Computed values

Within r²SCAN on HSE06 geometries, Mg substituting for Al (MgAl) in theta-Al2O3 (space group C2/m) (charge 0, spin 1/2, on the Al site with 6 O at a mean 1.93 Å, about C1 symmetry, nucleus: O with 3 Al at 1.77 to 1.87 Å, 2.64 Å from the atom with the most spin) (remark: HSE06, which gave the structure, may spread the hole too far; in a test radical the isotropic part was over 25% off the all-electron value) is found to have a ¹⁷O isotropic hyperfine coupling constant of -11.1 MHz and a ¹⁷O dipolar hyperfine coupling T (A∥ = a_iso + 2T) of -10.7 MHz. Within DD-PBE0 on HSE06 geometries, W substituting for Hf neighboring Al substituting for Hf (WHf–AlHf) in m-HfO2 (charge 0, spin 1/2, about C1 symmetry, nucleus: O with 1 W at 1.99 Å and 2 Hf at 2.09 to 2.15 Å, 1.99 Å from the atom with the most spin) is found to have a ¹⁷O isotropic hyperfine coupling constant of -1.01 MHz, a ¹⁷O dipolar hyperfine coupling T (A∥ = a_iso + 2T) of -4.63 MHz, an electric quadrupole interaction constant eQV_zz/h of O-17 of -2.93 MHz and a spin density integrated over the atom's Voronoi cell of 0.032 electrons.